DFT results

r2SCAN run on monoclinic NiRh3B2 (1 0 0) surface [C2/m], 16.4 Å film finished: surface energy per unit area = 2.4 J/m2
HSE06 run on B10N8AsP [C222] finished: density ρ = 3.889 g/cm3, ⟨d_NN⟩ = 1.629 Å, lattice constant a = 3.809 Å, lattice parameter b = 19.19 Å, c = 3.809 Å, P–neighbour distance averaged over the 4 closest atoms = 1.860 Å
PET-OMat-S+D3(BJ) (machine-learned potential) run on triclinic Sn3Se2S4 [P-1] finished: lowest optical phonon frequency at Γ (imaginary shown as negative) = 66.83 cm^-1
HSE06 run on tetragonal Pt5ScP [P4/mmm] finished: electronic density of states near the Fermi level (within about 0.4 eV) = 0.148 states/eV per atom
r2SCAN+rVV10 run on cubic Ir3W (1 1 1) surface [Pm-3m], 8.9 Å film finished: workfunction = 5.5 eV
PBEsol run on hexagonal AgCo3 [P-6m2], magnesium dopant on a silver site, 1 in 9 finished: electronic density of states near the Fermi level (within about 0.4 eV) = 0.978 states/eV per atom, spin polarisation in the vicinity of the Fermi level = -54.04 %, total spin moment per cell = 41.29 μ_B, largest atomic spin magnetic moment = 1.639 μ_B
r2SCAN+D3(BJ) run on triclinic Y6S3Te2Se4 [P1] finished: volume per atom = 29 Å3/atom
PBEsol run on tetragonal Au2SeSO8 [P-4] finished: volume per atom = 14 Å3/atom
r2SCAN+rVV10 run on orthorhombic CrTi2CN2 [Immm] finished: magnetic moment = 0.4 μB/atom
HSE06 run on tetragonal AlZn2SrSi (1 0 0) surface [I4mm], 8.5 Å film finished: theoretical band gap = 0.0 eV
PBEsol run on TaV5Nb [P-1] finished: volume per atom = 14 Å3/atom
r2SCAN+rVV10 run on orthorhombic Ni3Co13 [Amm2], neutral nickel vacancy (next to 9 Co and 3 Ni), 32-atom cell, Ni-rich (remark: doubtful: it includes the strain energy of another functional's geometry) finished: E_f = 2.0 eV
HSE06 run on Y2ScN3 [P-3m1], (11-20) surface, 8.4 Å film finished: CBM depth below vacuum = 2.1 eV
PBEsol run on SnIrHf, film with its surfaces parallel to the (110) planes, about 9 Å thick finished: workfunction = 4.1 eV
PET-OMat-S (machine-learned potential) run on Ti5NbAl6 [Immm], (001) surface, 5.9 Å film finished: surface energy per unit area = 1.6 J/m2
LDA run on cubic Mg2Ca6O [Fm-3m] finished: electronic density of states near the Fermi level (within about 0.4 eV) = 0.840 states/eV per atom
HISS run on orthorhombic Zn3Mg2S5 (1 0 0) surface [Imm2], 5.8 Å film finished: ionization potential (IP) = 7.1 eV
BEEF-vdW run on tetragonal In8Sr (1 0 0) surface [I4/mmm], 14.7 Å film finished: workfunction = 4.0 eV
HISS run on tetragonal InAg2Sr2 (1 0 0) surface [P4/mbm], 8.1 Å film finished: theoretical band gap = 0.0 eV
r2SCAN run on tetragonal PdNb (1 0 1) surface [P4/mmm], 6.9 Å film finished: workfunction = 4.6 eV
PBEsol run on rhombohedral MoTi3C3N (11-20) surface [R3m], 6.0 Å film finished: electronic density of states near the Fermi level (within about 0.2 eV) = 0.524 states/eV per atom
r2SCAN run on Sc4Ir7Ge6 [Im-3m], Ti substituting for Sc, 1 in 8 finished: electronic density of states near the Fermi level (within about 0.4 eV) = 0.398 states/eV per atom
PBEsol run on Ti3TaGa2N2 [P3m1], Fe substituting for Ga (next to 6 Ga and 6 Ti), 1 in 8 finished: substitutional energy = 1.6 eV
PBEsol run on hexagonal Bi2In2Ca [P63/mmc] finished: isotropic shear modulus μ (Hill approximation) = 17.29 GPa, VRH-averaged elastic modulus E = 44.67 GPa, C11 = 61.27 GPa, C12 = 24.49 GPa, C13 = 24.12 GPa, C33 = 54.58 GPa
PBEsol run on TiSiO4 [P-421m], (100) surface, 8.7 Å film finished: ionization potential (IP) = 7.7 eV
r2SCAN run on Cr2MnZnF8 [C2/m], (100) surface, 10.2 Å film (remark: not the ground state) finished: surface energy per unit area = 0.7 J/m2
r2SCAN+D3(BJ) run on Ca2SOCl2 [C2] (remark: doubtful: the cell and its end members may not have kept one structure) finished: ΔH_mix relative to CaOCl (C2/m) and CaSCl (C2/m) = -41.84 meV/atom
HSE06 run on tetragonal Al3Rh2Mn (1 1 0) surface [P4/mmm], 8.3 Å film (remark: doubtful) finished: workfunction = 4.8 eV
PBEsol+DMFT run on Hf3Pd2In3 [P-62m] finished: long-time d-shell moment in the paramagnet (maximum over sites) = 0.026 μ_B, instantaneous d-shell moment (maximum over sites) = 0.835 μ_B, quasiparticle mass enhancement factor m*/m_b = 1.007
PBEsol run on TaPd9Zn2 [P4/mmm], neutral Ta-on-Zn antisite, 48-atom cell finished: electronic density of states near the Fermi level (within about 0.4 eV) = 0.633 states/eV per atom
r2SCAN run on monoclinic InMgCsAs2 (0 1 0) surface [C2/m], 4.4 Å film finished: theoretical band gap = 1.6 eV
PBEsol run on YPo [Fm-3m], (10-10) surface, 7.6 Å film finished: workfunction = 3.7 eV